DFT results

GW (G₀W₀@PBE) gives rock salt AgBr a computed E_g (direct) of 3.695 eV. When AgBr (phase not stated) is measured, the smallest direct gap is 4.44 eV (4.2 K, exciton peak plus binding energy, optical absorption).